Simulation summary

Calculations on CH2CCHNH* → CH2CCHN* + H* on Al/Cu-terminated θ-CuAl2(101) with harmonic transition-state theory on r²SCAN+rVV10//rev-vdW-DF2 (remark: the same calculation in rev-vdW-DF2 missed its lab check on barriers) yield a log10(k_f/s⁻¹) at 200 °C of -5.9, a log10(k_f/s⁻¹) at 300 °C of -2.6 and a log10(k_f/s⁻¹) at 400 °C of -0.2.
With harmonic transition-state theory on optB88-vdW//rev-vdW-DF2, we obtain for the reaction O2* → 2 O* on Ru(10-15) precovered with 2.2 tmm per nm² (1.35 nm² cell, tmm: trimethylenemethane) (remark: the same calculation in rev-vdW-DF2 missed its lab check on clean surfaces' barriers; the layer rearranges into a lower form than its reference; an adsorbed state may be short-lived; it may split as it lands; counts from the reactant's rearranged layer; the search may have missed a lower arrangement of the layer; no saddle was found on the path) a log10(k_f/s⁻¹) at 200 °C of 13.0, a log10(k_f/s⁻¹) at 300 °C of 13.0 and a log10(k_f/s⁻¹) at 400 °C of 13.1.